CH<sub>3</sub>CH<sub>2</sub>OH* → CH<sub>2</sub>CH<sub>2</sub>OH* + H* on Rh(111) at a MeCp precoverage of 1.9 nm⁻², 1.57 nm² cell
functional: RPBE//rev-vdW-DF2
remark: the reactant is unbound in this method, so this means little
intrinsic activation energy of the surface step, from the adsorbed reactant: 1.06 eV